Task: estimate the DFT-PBEsol result for the O adatom on the (111) surface of aluminum [Fm-3m] (stepped (332) slab, no reconstruction, step type: B (close-packed, triangular microfacet), terrace width: 13.1 Å, coverage: 1 O per 8.5 Å of step, site: fcc hollow at step, O–Al bonds: 2 terrace + 1 step foot) (remark: converged only to about 0.04 eV).
Answer: change in the work function from the clean surface's -0.02 eV